With rev-vdW-DF2//r2SCAN+rVV10, we obtain for the etch step Cl2(g) → Cl (on 1 O) + Cl (on 1 Ti) (Cl2 breaking its Cl-Cl bond) on clean anatase TiO<sub>2</sub> (101) slab (1.16 nm² cell) (remark: not checked against measurements) a ΔE<sub>ads</sub> before reaction (negative if bound) of -0.36 eV and a reaction energy from the separated reactants to the product of 0.03 eV.

Calculations on the reaction O-SiH2(NHtBu)* + H2O → O-SiH2(OH)* + tBuNH2 (co-reactant's ligand exchange; following O-H* + SiH2(NHtBu)2 → O-SiH2(NHtBu)* + tBuNH2; the grafted Si is bonded to one O of the surface) on amorphous SiO2 with 4.1 OH per nm² (1.45 nm² cell) with rev-vdW-DF2//r2SCAN+rVV10 (remark: not checked against measurements; one patch of a glass that a learned potential made) yield an adsorption energy of the reactant before it reacts (negative values mean binding) of -0.45 eV and an energy of reaction between isolated reactants and isolated products of -0.20 eV.

Calculations on the etch step (*Si)3Si• + FNO(g) → (*Si)3SiF + NO(g) (the dangling bond taking F from FNO) on Si(111):H (1 H per top Si) (1.15 nm² cell) with HSE06-D3(BJ)//r2SCAN+rVV10 with a ωB97M-V cluster correction (remark: not checked against measurements) yield a ΔE<sub>ads</sub> prior to reaction (< 0 when bound) of -1.14 eV.

With HSE06-D3(BJ)//r2SCAN+rVV10, we obtain for the ligand transfer F* + SiHCl(CH3)2 → Cl* + SiHF(CH3)2, which hands Cl to a top Al atom (originally bonded to 4 F and 2 O) on amorphous-state AlOF (1.39 nm² cell) (remark: not checked against measurements; one site of one small amorphous model; the starting site has a lower form) a ΔE<sub>ads</sub> before reaction (negative if bound) of -0.86 eV, an E<sub>rxn</sub>, isolated reactants to isolated products of -0.11 eV, a ΔE<sub>rxn</sub> (separated reactants → adsorbed products, before desorption) of -1.27 eV and a reaction energy of the product desorption step of 1.16 eV.